First-principles data

At the r2SCAN level, C6HfNb3Si2 (space group P3m1) shows a N(E) within ~0.4 eV of E_F of 0.367 states/eV per atom.

At the optB88-vdW level, dihafnium nitride (space group P4_2/mnm) shows a N(E) within ~0.4 eV of E_F of 0.438 states/eV per atom.

According to optB86b-vdW, ScZrNiZn (space group P4mm) has a N(E) within ~0.4 eV of E_F of 0.894 states/eV per atom.

According to r2SCAN, CaHN2Sr (space group P-1) has a N(E) within ~0.4 eV of E_F of 0.355 states/eV per atom, a largest normal-mode wavenumber at the simulation cell's Brillouin-zone center of 1274 cm^-1 and an alloy formation enthalpy from the C2/c parent compounds Sr2N2H and Ca2N2H of 10.07 meV atom⁻¹.

According to HISS+SOC, Rh5W3 (space group Amm2) has a N(E) within ~0.4 eV of E_F of 0.499 states/eV per atom.

According to r2SCAN, In2Sc2Ni (space group Fmmm) has a N(E) within ~0.4 eV of E_F of 0.719 states/eV per atom and a largest normal-mode wavenumber at the simulation cell's Brillouin-zone center of 235.4 cm^-1.

At the rVV10 level, SSe2Sn3Te3 (space group P1) shows a N(E) within ~0.4 eV of E_F of 0.527 states/eV per atom, a largest normal-mode wavenumber at the simulation cell's Brillouin-zone center of 216.4 cm^-1 and an alloy formation enthalpy from the R3 parent compounds Sn3SSe5 and Sn3STe5 of 18.10 meV atom⁻¹.

At the vdW-DF3-opt1 level, C3GePbSi2Sn (space group Cm) shows a N(E) within ~0.4 eV of E_F of 0.115 states/eV per atom.

At the PBEsol level, Al3BP3Sb (space group Pmm2) shows a N(E) within ~0.4 eV of E_F of 0.112 states/eV per atom.

According to PBEsol, S12Sc6Te (space group R-3) has a N(E) within ~0.4 eV of E_F of 0.192 states/eV per atom.

According to PBEsol, Mg3Nb2Pt6Ta (space group Cmmm) has a N(E) within ~0.4 eV of E_F of 0.413 states/eV per atom, an arithmetic mean of the Voigt and Reuss shear moduli of 99.95 GPa, a VRH Young's modulus of 252.5 GPa, a largest normal-mode wavenumber at the simulation cell's Brillouin-zone center of 321.6 cm^-1, an alloy formation enthalpy from the P4/mmm parent compounds MgTaPt2 and MgNbPt2 of -1.723 meV atom⁻¹ and an isotropic Poisson ratio (VRH) of 0.263.

According to HSE12s, BaMgCu (space group P4/nmm) has a N(E) within ~0.4 eV of E_F of 0.687 states/eV per atom.